anatase titanium(IV) oxide, Rh-for-Ti substitution | DD-RSH-CAM | distance from the Rh atom to its nearest neighbour, O (charge +3) 1.89 Å | displacement of the Rh atom from the lattice site (charge +3) 0.03 Å | distance from the Rh atom to its nearest neighbour, O (charge +1) 1.86 Å | displacement of the Rh atom from the lattice site (charge +1) 0.06 Å | distance from the Rh atom to its nearest neighbour, O (charge 0) 1.86 Å | displacement of the Rh atom from the lattice site (charge 0) 0.06 Å
alpha-aluminum(III) oxide, Rh-for-Al substitution | r2SCAN | distance from the Rh atom to its nearest neighbour, O (charge -4) 1.96 Å | displacement of the Rh atom from the lattice site (charge -4) 1.04 Å
IGZO (ZnInGaO4) in R3m, #160, Rh-for-Ga substitution | DD-RSH-CAM | distance from the Rh atom to its nearest neighbour, O (charge -1) 2.03 Å | displacement of the Rh atom from the lattice site (charge -1) 0.16 Å
ZrO2 in P42/nmc, Rh on Zr's site | r2SCAN (remark: this charge state isn't settled) | distance from the Rh atom to its nearest neighbour, O (charge +7) 1.80 Å | displacement of the Rh atom from the lattice site (charge +7) 0.08 Å | distance from the Rh atom to its nearest neighbour, O (charge +6) 1.81 Å | displacement of the Rh atom from the lattice site (charge +6) 0.06 Å
B4 zinc monoxide, Rh-for-Zn substitution | r2SCAN | distance from the Rh atom to its nearest neighbour, O (charge +3) 1.87 Å | displacement of the Rh atom from the lattice site (charge +3) 0.30 Å | distance from the Rh atom to its nearest neighbour, O (charge +2) 1.93 Å | displacement of the Rh atom from the lattice site (charge +2) 0.32 Å | distance from the Rh atom to its nearest neighbour, O (charge 0) 2.13 Å | displacement of the Rh atom from the lattice site (charge 0) 0.04 Å
α-SnO in P4/nmm, Rh on Sn's site | r2SCAN+rVV10 | distance from the Rh atom to its nearest neighbour, O (charge 0) 2.00 Å | displacement of the Rh atom from the lattice site (charge 0) 0.71 Å | distance from the Rh atom to its nearest neighbour, O (charge -1) 2.06 Å | displacement of the Rh atom from the lattice site (charge -1) 0.87 Å
tetragonal rutile tin(IV) oxide, Rh-for-Sn substitution | r2SCAN (remark: this charge state isn't settled) | distance from the Rh atom to its nearest neighbour, O (charge +2) 1.94 Å | displacement of the Rh atom from the lattice site (charge +2) 0.00 Å
B-ditantalum pentoxide in C2/c, #15, Rh-for-Ta substitution | r2SCAN | distance from the Rh atom to its nearest neighbour, O (charge -3) 1.98 Å | displacement of the Rh atom from the lattice site (charge -3) 0.17 Å